Simulation summary

optB88-vdW//rev-vdW-DF2 run on reaction Ru(EtCp)2* → Ru(cyclo[C(CHCH3)CHCHCHCH])(EtCp)* + H* on Al-terminated RuAl(100) precovered with 1.9 CH3CH(CH2)CH3 per nm², 1.61 nm² surface supercell (remark: the same calculation in rev-vdW-DF2 missed its lab check on clean surfaces' barriers; any barrier to entering the layer is left out) finished: saddle-point energy with respect to the gaseous reactant = -0.07 eV
r2SCAN run on amorphous multicomponent oxide with In, Ga and Zn cations in a mole ratio of 5:1:6, O atom (neighbours Ga at 1.92 Å (which has 5 O), Zn at 2.02 Å (4 O), In at 2.20 Å (4 O), In at 2.21 Å (6 O); 3.21 Å from the defect) at an O vacancy holding one H (charge -1; as H on metal; the missing O was bonded to 2 In and 2 Zn; nearest metals Zn at 1.8 Å, In at 1.9 Å, In at 1.9 Å, Zn at 2.5 Å and Zn at 3.1 Å) (remark: such values missed their lab check; a learned potential made the glass; the structure isn't a minimum in HSE06; metals trap two of the electrons, and in HSE06 such forms are almost never as stable as charge +1) finished: ¹⁷O QCC (C_Q) = -1.74 MHz, EFG asymmetry parameter η = 0.16
HSE06 run on rutile GeO2, N-As pair (N_O–As_Ge), charge +1, spin 1/2, about Cs symmetry, nucleus: O with 1 As at 1.85 Å and 2 Ge at 1.94 Å, 2.43 Å from the atom with the most spin finished: isotropic part of the ¹⁷O hyperfine tensor = 4.96 MHz, ¹⁷O anisotropic hfi parameter (A∥ − a)/2 = -1.50 MHz, oxygen-17 quadrupole coupling constant (QCC) = 8.50 MHz, EFG asymmetry parameter η = 0.52, net unpaired spin inside the atomic Voronoi polyhedron = 0.000 electrons, net s-electron spin within the atom's projector augmented-wave sphere = -0.001 electrons
r2SCAN + harmonic transition-state theory run on near-interface Si dangling bond with three Si back-bonds at SiO2/Si(001), 0.7 Å into the Si from interface 2, total charge +1, reaction: Si-H → bare Si + H on a nearby anion (remark: one path at one site in one model; only H's modes are counted; no tunnelling; the same calculation in HSE06 missed its lab check) finished: KIE (k_H/k_D) of the reverse reaction at 125 °C = 5.5, KIE (k_H/k_D) of the reverse reaction at 400 °C = 2.9
HSE06 run on hexagonal BN, vacancy-N pair (Va_B–N_B), at the measured lattice, charge 0, spin 1/2, about Cs symmetry, nucleus: N with 3 B at 1.44 to 1.49 Å, 2.46 Å from the atom with the most spin finished: isotropic ¹⁴N hfcc = 9.32 MHz, ¹⁴N anisotropic hyperfine constant b (A∥ = a + 2b) = 1.47 MHz, net unpaired spin inside the atomic Voronoi polyhedron = 0.023 electrons, net s-electron spin within the atom's projector augmented-wave sphere = 0.003 electrons, net p-electron spin within the atom's projector augmented-wave sphere = 0.017 electrons
r2SCAN on HSE06 geometries run on baddeleyite-type HfO2, substitutional vanadium on the Hf site, charge -1, spin 1, about C1 symmetry, nucleus: Hf with 7 O at 2.04 to 2.25 Å, 3.4 Å from the atom with the most spin (remark: hardly checked against measurements for such a metal; the isotropic part lacks core polarization) finished: isotropic hyperfine coupling constant of ¹⁷⁷Hf = 2.81 MHz, axial part (A∥ − A_iso)/2 of the ¹⁷⁷Hf hyperfine tensor = 0.13 MHz
r2SCAN+rVV10 run on WCl5 precursor or reactant on a fluorinated hexagonal wurtzite ZnO(10-10) surface with 11.9 fluorine atoms per nm², coverage 0.75 per nm², reacted: split into WOCl4 (with O from the surface, on Zn) and Cl (on Zn), 1 W-Cl bond opened (remark: not checked against measurements; the surface is metastable, as it has a lower form; other products may be lower) finished: energy change on reactive adsorption of the gas-phase molecule (negative if exothermic) = -2.42 eV
PBEsol on r2SCAN geometries run on an extra Co atom in amorphous TiSi2O6, Fermi level at mid-gap (remark: not checked against measurements; a learned potential made the glass) finished: minimum-energy charge state q = 2 e
PBEsol on HSE06 geometries run on ordered Hf0.5Zr0.5O2 (Pc), Ta-Ga pair (Ta_Hf–Ga_Hf), polar orthorhombic phase, Hf and Zr in alternate (001) planes, charge +1, spin 1/2, about C1 symmetry, nucleus: O with 2 Zr at 2.04 to 2.15 Å and 1 Hf at 2.14 Å, 2.83 Å from the atom with the most spin (remark: a lower, rearranged state exists) finished: isotropic part of the ¹⁷O hyperfine tensor = -2.42 MHz, ¹⁷O anisotropic hfi parameter (A∥ − a)/2 = -2.93 MHz, oxygen-17 quadrupole coupling constant (QCC) = 1.81 MHz, net unpaired spin inside the atomic Voronoi polyhedron = 0.017 electrons
r2SCAN on HSE06 geometries run on Si-I, N-S pair (N_i–S_Si), charge 0, spin 1/2, about Cs symmetry, nucleus: N with 3 Si at 1.71 to 1.77 Å, part of the defect, 5.34 Å from the atom with the most spin (remark: the cell is far too small for this state) finished: ¹⁴N NQCC = -1.66 MHz, net unpaired spin inside the atomic Voronoi polyhedron = 0.004 electrons
ωB97M-V//ωB97X-D3(BJ) run on protonolysis reaction PtClI(CO)2(g) + HI(g) → PtI2(CO)2(g) + HCl(g) (remark: this method missed its lab check on activation energies) finished: 298 K activation enthalpy for the singlet channel measured from the separated-reactant asymptote = 45.6 kJ mol⁻¹
detailed balance with unit sticking on optB88-vdW//rev-vdW-DF2 run on AlI3 on Al-terminated D0₂₃-ZrAl3(110) (remark: the same calculation in rev-vdW-DF2 missed its lab check on binding energies; some starts fell apart, so it may be short-lived) finished: log10 of the thermal desorption rate constant k_des in s⁻¹ at 200 °C = -8.9, log10 of the thermal desorption rate constant k_des in s⁻¹ at 300 °C = -4.4, log10 of the thermal desorption rate constant k_des in s⁻¹ at 400 °C = -1.3
r2SCAN + Kubo-Greenwood on PBEsol geometries run on Ru30Si45O25 with an amorphous structure, quenched from the liquid, stationary atoms (remark: this method missed its lab check on glasses; the true value may be far higher, owing to localization; glasses richer in Si come out far too low; its elements have begun to separate, so it may depend on the cell's size; a learned potential made the glass) finished: ρ_res = 828 uOhm cm
rev-vdW-DF2 run on the reaction TiCpCl3* → Ti(cyclo[CCHCHCHCH])Cl3* + H* on Al-terminated Al3Ti(110) precovered with 2.9 CH3CH(CH2)CH3 per nm², 1.4 nm² cell (remark: this method missed its lab check on clean surfaces' barriers; the program warned about an electronic state; the layer rearranges into a higher form than its reference, and a lower one may exist; the search may have missed a lower arrangement of the layer) finished: energy barrier for the surface reaction from the adsorbed initial state = 1.12 eV
r2SCAN ΔSCF on r2SCAN+rVV10 geometries run on hydroxylated α-Al2O3(0001), with 15.3 bridging OH per nm², surface O atom (bonded to 2 Al, and to Al of the adsorbate; level with the adsorbate-free surface's top heavy atom; one of 2 alike) beside the adsorbed product of the step O-H* + O-AlEt2* → (O)2AlEt* + C2H6 (earlier: AlEt3 monomer binds at O-H and loses Et as C2H6), coverage 0.73 per nm² (remark: its lab check passed, but had no case like this; the product may have lower forms) finished: O 1s BE (vs. E_vac of the adsorbate-free surface, one-point calibration to experiment) = 534.07 eV, O 1s relative binding energy (substrate line set to zero) = -0.17 eV, ΔBE_initial(O 1s) vs. substrate peak = -0.59 eV, core-hole screening contribution to the O 1s BE shift relative to the substrate signal = 0.42 eV
HSE06 run on monoclinic Ga2O3, substitutional Li on the Ga site, charge -1, spin 1/2, on the Ga site with 4 O at a mean 1.84 Å, about Cs symmetry, nucleus: Ga with 4 O at 1.83 to 1.86 Å, 4.27 Å from the atom with the most spin finished: nuclear quadrupole coupling constant (NQCC) of gallium-69 = 15.7 MHz, EFG asymmetry parameter η = 0.76, net unpaired spin inside the atomic Voronoi polyhedron = -0.001 electrons
r2SCAN+rVV10//rev-vdW-DF2 run on PtF6 adsorbed on Si-terminated PtSi(011) (axes b < a < c) precovered with 17.7 Pt per nm², 1.58 nm² surface supercell (remark: the same calculation in rev-vdW-DF2 missed its lab check on clean surfaces) finished: chemisorption or physisorption energy (negative if bound) = -4.44 eV
RPBE on r2SCAN+rVV10 geometries run on ferroelectric o-phase (Pca21) Hf0.5Zr0.5O2 (111) layer between two grounded Ru (0001) contacts, 6 cation planes thick, ordered alloy, hcp Ru strained to fit the film, abrupt single-domain model, polarization counted from cubic fluorite, with Mg in place of all the outermost cations and 1 O removed for each outermost cation at its top interface, polarized away from the top interface (remark: not checked against measurements) finished: top-interface n-type SBH change from its stoichiometric value = 1.02 eV
r2SCAN ΔSCF on r2SCAN+rVV10 geometries run on bare Cu(111), surface Cu atom (bonded to 9 Cu, and to Cl and W of the adsorbate; 0.1 Å above the adsorbate-free surface's top heavy atom; one of 3 alike) beside the adsorbed product of the step WCl5 → WCl4* + Cl*, coverage 1.14 per nm² (remark: its lab check passed, but had no case like this; may be in another magnetic state; the product may have lower forms) finished: Cu 2p3/2 binding energy (referenced to the Fermi level, calibrated to one measured line) = 932.26 eV, Cu 2p3/2 relative binding energy (substrate line set to zero) = -0.55 eV, ΔBE_initial(Cu 2p3/2) vs. substrate peak = -0.26 eV, core-hole screening contribution to the Cu 2p3/2 BE shift relative to the substrate signal = -0.29 eV
RPBE run on Mo at the Cu(111)/TiN(111) coincidence interface with N-terminated TiN, one solute per 0.66 nm² of interface, lattice-matched at 4:3 surface cells with a 30° twist, mismatch strain of -2.4% and -2.4% taken up by TiN (remark: the same calculation in r2SCAN missed its lab check; an idealized interface, with no sites tried inside the TiN; the two sides sheared, so it depends on the coverage) finished: Rice-Wang change in cleavage work per impurity atom (negative when embrittling), impurity left on the TiN side of the cleaved interface = -0.40 eV
LAK on r2SCAN geometries run on carbon-doped AlP (F-43m) with a dopant concentration of 7.6×10²⁰ atoms/cm³ (3.12% of the phosphorus replaced), without spin-orbit coupling, periodic arrangement of neutral dopant atoms, undoped bulk r2SCAN cell dimensions (remark: not checked against measurements) finished: E_V − E_F (undoped host with the same number of holes in jellium) = 0.128 eV
LAK ΔSCF on r2SCAN geometries run on W(001)/orthorhombic Hf0.5Zr0.5O2/W(001) stack with 6.0 extra O atoms per nm², added Si atom (bonded to 4 O at 1.60 to 1.70 Å; 3.5 Å into the orthorhombic Hf0.5Zr0.5O2 from the electrode's outer plane that the polarization points towards) at Si on Zr's site (3.5 Å into the orthorhombic Hf0.5Zr0.5O2 from the electrode's outer plane that the polarization points towards) in a stack (remark: atoms' shifts narrowly missed their lab check; one small model of the interface; the stack has a lower, rebuilt form; atoms move off their sites; the oxide's binding energies are probably too high) finished: Si 2p BE (vs. E_F, calibrated to one measured line) = 103.54 eV
PBEsol run on CoSi2 (Fm-3m), added Cl atom, having taken the site of one Co, which it pushed off (remark: not checked against measurements; probably only metastable against splitting into two defects) finished: ΔE_f relative to the most stable Cl site (Co-rich limit set by E_f = 0 for a native defect) = 0.47 eV, ΔE_f relative to the most stable Cl site (Si-rich limit set by E_f = 0 for a native defect) = 1.19 eV, defect formation energy relative to the lowest-energy Cl site, with chemical potentials halfway between their extremes = 0.76 eV
r2SCAN run on an extra Sn atom in porous organosilicate glass (SiCOH) with two methyl groups to three Si, Fermi level at mid-gap (remark: not checked against measurements; the glass is a bond-switching model; a higher charge may be more stable; no lower charge was tried) finished: minimum-energy charge state q = 0.00 e